Computed values

## clean (111) surface of copper, C atom (bonded to 3 H and C; one of 12 alike) of intact adsorbed Hf(OtBu)4, coverage = 0.67/nm2
RPBE ΔSCF on r2SCAN+rVV10 geometries results
remark: its lab check passed, but had no case like this; a charge-transfer final state, so the main line may lie higher
core-level C 1s binding energy (from the Fermi level, calibrated to one measured line): 284.79 eV

## clean (110) surface of tungsten, F atom (bonded to 2 W of the surface; one of 2 alike) of the adsorbed product of the step WF5* → WF4* + F* (earlier: WF6 dissociates at its bond to F), coverage = 0.88/nm2
RPBE ΔSCF on r2SCAN+rVV10 geometries results
remark: not checked against measurements; the product may have lower forms
core-level F 1s binding-energy shift (relative to F bonded to W in gaseous WF6, after adding the adsorbate-free surface's work function): -3.99 eV

## Co segregated at the Σ9 (221)[1-10] symmetric tilt grain boundary in fcc Ir, most stable solute configuration, Γ = 1/0.89 atoms/nm²
r²SCAN results
shortest Co-Ir distance from the solute: 2.64 Å
Bader charge of the Co solute: 0.65 e
Hirshfeld magnetic moment of the Co solute: 2.04 μB
Voronoi volume of the Co solute: 14.0 Å³

## amorphous oxide with a metal composition of In:Ga:Zn = 3:1:1, O atom (of a hydroxyl; neighbours Zn at 2.09 Å (which has 4 O), In at 2.19 Å (6 O), In at 2.36 Å (6 O); H at 0.987 Å; 0.99 Å from the defect) at interstitial H (charge -1; as a hydroxyl; nearest metals Zn at 2.5 Å, Ga at 2.7 Å, In at 2.7 Å, Zn at 2.7 Å and In at 2.9 Å)
r²SCAN results
remark: not checked against measurements; a learned potential made the glass; it may ionize in a larger cell; metals trap two of the electrons, and in HSE06 such forms are almost never as stable as charge +1; without the cell's charged background, about 0.2 eV higher per unit of positive charge; with the core hole its sign may differ
initial-state O 1s binding-energy shift (relative to its element's mean in the defect-free film): 0.06 eV
initial-state O 1s binding-energy shift (relative to the same atom without the defect): 0.65 eV

## O-vacancy defect near the Hf$_{0.5}$Zr$_{0.5}$O$_2$(100) (orthorhombic)/Al$_2$O$_3$ (amorphous) interface, 1.3 Å into the amorphous Al2O3 from interface 1, total charge 0, reaction: the O vacancy + H2 → 2 H on its cations
r2SCAN + harmonic transition-state theory results
remark: one path at one site in one model; the H2 is bound to the site; only H's modes are counted, with one too many at the saddle; no tunnelling; not checked against measurements
kinetic isotope effect on the reverse rate, hydrogen over deuterium (at 125 °C): 0.8
kinetic isotope effect on the reverse rate, hydrogen over deuterium (at 400 °C): 0.8

## amorphous InGaZnO$_4$ with no surface termination, recoil ejection of Zn from the surface, T = 0 K, cell area A = 1.16 nm², outward recoil ⊥ surface, Zn bound to 3 substrate O atoms, height −1.55 Å relative to the topmost atom
r2SCAN molecular dynamics results
remark: not checked against measurements; a learned potential made the glass
threshold recoil energy: 11.3 eV
ratio of the threshold recoil energy to the frozen-atom removal energy: 1.62

## a-In-Ga-O (cation ratio In:Ga = 1:2), O atom (bonded to 3 Ga; 3.97 Å from the defect) at interstitial H (charge +1; as a hydroxyl; nearest metals Ga at 2.4 Å, Ga at 2.4 Å, Ga at 3.0 Å, Ga at 3.1 Å and In at 3.4 Å)
r²SCAN results
remark: such values missed their lab check; a learned potential made the glass
quadrupole coupling C_Q of ¹⁷O: 5.32 MHz
field-gradient asymmetry η: 0.83

## a shorted capacitor of wurtzite ZnO (0001) between Zr-ended ZrN(111) electrodes, 8 cation planes thick, rock-salt ZrN strained to fit the film, single domain
r2SCAN+rVV10 results
remark: not checked against measurements; an interface reacted; a band edge is near the Fermi level in r2SCAN+rVV10, so carriers may spill into the film
out-of-plane polarization in the film's middle as a share of the bulk's: 99 %

## I-covered Si(100) at 3.4 I atoms/nm², starting from the clean p(2×2) buckled-dimer surface, reaction I(g) → I(surface), periodic surface cell, 1.18 nm² in area
HSE06//r2SCAN+rVV10 results
remark: r2SCAN+rVV10 missed its lab check on metals
mean reaction energy (from zero up to this coverage): -2.86 eV

## clean wurtzite ZnO(10-10), F atom (bonded to Zn of the surface) of reacted NF3 (split into FN (on O) and 2 × F (on Zn)), coverage = 0.75/nm2
HSE06 ΔSCF on r2SCAN+rVV10 geometries results
remark: its lab check passed, but had no case like this; other products may be lower; less sure, as electrons probably drifted into a level that the hole pulls down
core-level F 1s binding energy (from the vacuum level of the adsorbate-free surface, calibrated to one measured line): 687.99 eV

## reaction H2O* → OH* + H* on Si-terminated IrSi(011) (axes b < a < c) precovered with 5.1 OH per nm², slab area 1.57 × 10⁻¹⁴ cm² per cell
r2SCAN+rVV10//rev-vdW-DF2 results
remark: the same calculation in rev-vdW-DF2 missed its lab check on clean surfaces' barriers; it binds differently on the clean surface
energy of the transition state less that on the clean surface, both relative to the gas: 0.96 eV

## HfO$_2$ (amorphous, bare surface), S atom (in C2H5S; bonded to C, and to Hf of the surface) of reacted EtSH (split into C2H5S (on Hf) and H (on O)), coverage = 0.84/nm2
r2SCAN ΔSCF on r2SCAN+rVV10 geometries results
remark: not checked against measurements; one small patch, and a learned potential made the glass; other products may be lower
core-level S 2p3/2 binding-energy shift (relative to S bonded to H and C in gaseous EtSH): -2.74 eV
initial-state part of the S 2p3/2 shift (relative to S bonded to H and C in gaseous EtSH): -0.67 eV
final-state (screening) part of the S 2p3/2 shift (relative to S bonded to H and C in gaseous EtSH): -2.07 eV

## amorphous oxide with a metal composition of In:Ga:Zn = 1:1:2, Zn atom (bonded to 4 O at 1.90 to 2.00 Å), defect-free, melt-quenched sample 8
LAK on r2SCAN geometries results
remark: such values missed their lab check; a learned potential made the glass
quadrupole coupling C_Q of ⁶⁷Zn: -10.7 MHz

## a-In-Zn-O (cation ratio In:Zn = 5:1), O atom (neighbours In at 2.10 Å (which has 5 O), In at 2.11 Å (6 O), In at 2.15 Å (5 O)), defect-free quenched configuration #7, spectral broadening 1 eV, measured ZnO peak used as the energy calibration standard
r2SCAN with a full core hole results
remark: not checked against measurements; a learned potential made the glass
peak cross-section of the O K-edge absorption (1st of 3 peaks): 0.95 Mb
peak cross-section of the O K-edge absorption (2nd of 3 peaks): 0.76 Mb
peak cross-section of the O K-edge absorption (3rd of 3 peaks): 0.43 Mb

## SiH$_3$Cl* → SiH$_2$Cl* + H* on the Si-terminated CoSi$_2$(111) surface with 1.3 iPr-amd/nm² preadsorbed, 1.49 nm² cell, iPr-amd: N,N'-diisopropylacetamidinate
harmonic transition-state theory on rev-vdW-DF2 results
remark: this method missed its lab check on clean surfaces' barriers; any barrier to entering the layer is left out; DFT didn't follow the whole path
log10 of the reaction probability per collision from the gas (300 °C, if the layer doesn't block it): -5.0

## Ti diffusion in the Σ9 symmetric tilt grain boundary of fcc Al with (221) boundary plane and [1-10] tilt axis
RPBE results
remark: the same calculation in r2SCAN missed its lab check
energy of the substitutional Ti above the most stable state of Ti there: 0.00 eV
energy of the pair of substitutional Ti and a vacancy on Al sites above the most stable state of Ti there: 0.24 eV
energy of the Ti interstitial or interstitialcy above the most stable state of Ti there: 0.54 eV

## a-Ga-Zn-O (cation ratio Ga:Zn = 1:1), O atom (neighbours Ga at 1.89 Å (which has 5 O), Ga at 1.91 Å (5 O), Zn at 2.09 Å (4 O), Zn at 2.32 Å (5 O); 3.71 Å from the defect) at an O vacancy (charge +2; the missing O was bonded to 1 Ga and 3 Zn; nearest metals Ga at 2.1 Å, Zn at 2.7 Å, Zn at 2.8 Å, Zn at 2.9 Å and Ga at 3.2 Å), broadening width 1 eV, energies corrected to reproduce the experimental peak in ZnO
r2SCAN with a full core hole results
remark: not checked against measurements; a learned potential made the glass; includes a lasting rearrangement of the glass
peak cross-section of the O K-edge absorption (1st of 2 peaks): 1.29 Mb
peak cross-section of the O K-edge absorption (2nd of 2 peaks): 0.69 Mb

## clean anatase TiO$_2$(001), etch step NF3(g) → 2 F (each on 1 Ti) + NF (on 1 O), with the surface's Ti-O and Ti-O parted (NF3 breaking its N-F bond), periodic surface cell, 1.28 nm² in area
ωB97M-V//r2SCAN+rVV10 results
remark: not checked against measurements; the surface is metastable, as it has a lower form
activation barrier (from the adsorbed state): 0.59 eV
transition-state energy (relative to the separated reactants): 0.24 eV
reverse barrier: 5.20 eV
overall barrier (largest rise from any state to a later one): 0.59 eV

## clean GaAs(110) slab, surface As atom (bonded to 3 Ga, and to Zr of the adsorbate; 0.2 Å below the adsorbate-free surface's top heavy atom) beside intact adsorbed Zr(NMe2)4, coverage = 0.74/nm2
PBEsol ΔSCF on r2SCAN+rVV10 geometries results
remark: its lab check passed, but had no case like this
core-level As 3d5/2 binding-energy shift (relative to the substrate's own line): -0.37 eV

## RuTi (#221), Li$_\text{Ti}$ defect
r²SCAN results
Bader charge of Li: 0.84 e
magnetic moment of Li: 0 μB
relaxation volume: -3.4 Å³
shortest Li-Ru distance: 2.69 Å
shortest Li-Ti distance: 2.99 Å

## sphalerite ZnTe, Al$_\text{Zn}$–P$_\text{Te}$ pair, charge 0, C3v symmetry, local vibrational mode: the 2nd highest of 6 found about its light atoms, 2-fold degenerate
RPBE at r2SCAN's lattice results
remark: the defect has a further local mode, which wasn't calculated; further local modes may be missing
harmonic wavenumber (64-site cell, one k-point): 326 cm-1

## amorphous-phase Ga$_2$O$_3$, Ga atom (with a share of the trapped electrons; neighbours O at 1.87, 1.87 and 1.92 Å; nearest metal Ga at 2.33 Å; 2.49 Å from the defect) at interstitial H (charge -1; as a hydroxyl; nearest metals Ga at 2.5 Å, Ga at 2.5 Å, Ga at 2.8 Å, Ga at 2.9 Å and Ga at 3.1 Å)
HSE06 on r2SCAN geometries results
remark: such values missed their lab check; a learned potential made the glass; metals trap two of the electrons
quadrupole coupling C_Q of ⁷¹Ga: -25.2 MHz
field-gradient asymmetry η: 0.37

## bare rutile SnO$_2$(110), ordered monolayer of the thiol C11H22S (R-SH → RS* + H*, R = undec-10-enyl, H* on a surface anion), 2.33 molecules/nm², 1 per cell
optB88-vdW on rev-vdW-DF2 geometries results
remark: not checked against measurements; sensitive to the slab's thickness
reaction energy per molecule (from the uncoated surface and the gas, negative if favourable): -3.13 eV

## a-Al$_2$O$_3$ (7.2 F/nm²), etch step *AlF + *O + HF(g) + HF(g) → *AlF-F + *O-H + HF(g) (HF splitting its H-F bond over AlF and O, with a second HF as the proton's relay), site with one Al atom bonded in the initial state to F at 1.78 Å and to O at 1.80, 1.88, 1.88 and 1.88 Å, surface supercell of 1.11 nm²
RPBE//r2SCAN+rVV10 results
remark: not checked against measurements; a higher saddle may lie on the way; a lower path may exist; one patch of a glass that a learned potential made; one site of one small amorphous model; the surface is metastable, as it has a lower form
activation barrier (from the adsorbed state): 0.67 eV
transition-state energy (relative to the separated reactants): -0.70 eV
reverse barrier (from the adsorbed products): 0.51 eV

## Mn-doped wurtzite ZnO with Mn on 25% of cation sites, 0 GPa, one Zn$_{36}$Mn$_{12}$O$_{48}$ quasirandom supercell, lowest of the unconstrained ferroelectric switching paths found, 48 formula units
r2SCAN+rVV10 results
remark: an electronic state is unsure
volume per cation site (at the transition state): 24.56 Å³
c/a ratio (at the transition state): 1.587

## MgZnSe$_2$ (#115), Ga$_\text{Zn}$ defect, ordered alloy, under the most favorable growth conditions for the defect, Δμ_Ga = 0 eV and Δμ_Zn = -0.31 eV relative to the elemental phases
r2SCAN+rVV10 with HSE06 band edges results
remark: not checked against measurements
formation energy with Fermi level at valence band top (charge +1): -1.48 eV
formation energy with Fermi level at valence band top (charge -1): 3.89 eV
formation energy with Fermi level in mid gap: -0.01 eV

## O vacancy with added 2 H near the interface of amorphous Al2O3 on ZnO(11-20), 0.5 Å deep in a-Al$_2$O$_3$, measured from interface 1
HSE06 results
remark: one site in one model; this method missed its lab check
isotropic H-1 hyperfine coupling of the atom with the most spin (charge state +1): 920.8 MHz

## 4H-SiC (P63mc), P on C's site next to interstitial C, on the hexagonal site of C, net spin 0 μB at charge +1 and 1 μB at charge 0
HISS results
remark: may be a broken-symmetry spin state; it has rearranged away from the named sites
mass-weighted displacement ΔQ between the charge states (+1/0): 4.70 amu^½ Å
largest displacement of an atom between the charge states (+1/0): 0.55 Å

## VN (#187), In$_\text{i}$ defect
optB86b-vdW on r2SCAN geometries results
remark: not checked against measurements; a structure wasn't relaxed in its final electronic state; it pushes an atom of V off its site
solution energy (against bulk In): 15.46 eV

## slab model of the orthorhombic Pca21 ZrO$_2$ (101) surface (free-standing, 6 cation layers), polar along c, added OH⁻/H⁺ ion pairs at 1 per 37 Å² cell, anion on the positive face and cation on the negative
HSE06 on r2SCAN+rVV10 geometries results
remark: not checked against measurements; the bare film is only metastable; sensitive to the arrangement of H
change in ionisation energy from the bare film (from the bulk band edge, mean of both faces): -0.33 eV

## the reaction Al(CH3)2ClF* → Al(CH3)2Cl* + F* on Al/Ru-terminated RuAl(110)
harmonic transition-state theory on RPBE//rev-vdW-DF2 results
remark: an adsorbate has partly split; only an estimate, as no saddle converged
log10 of the forward rate constant in s⁻¹ (200 °C): 7.1
log10 of the forward rate constant in s⁻¹ (300 °C): 8.3
log10 of the forward rate constant in s⁻¹ (400 °C): 9.1

## bimolecular gas-phase abstraction step O + RhH(CO)$_4$ → Rh(CO)$_4$ + OH
transition-state theory with Eckart tunneling on CCSD(T)//ωB97X-D3(BJ) results
remark: not checked against measurements; a lower saddle may exist; overstated, as the saddle lies below the reactants; its basis overbinds saddles with such heavy atoms, so the barrier is probably too low
log10 of the rate constant in cm³ molecule⁻¹ s⁻¹ (100 °C, high-pressure limit): -11.3
log10 of the rate constant in cm³ molecule⁻¹ s⁻¹ (200 °C, high-pressure limit): -11.3
log10 of the rate constant in cm³ molecule⁻¹ s⁻¹ (300 °C, high-pressure limit): -11.2
log10 of the rate constant in cm³ molecule⁻¹ s⁻¹ (400 °C, high-pressure limit): -11.2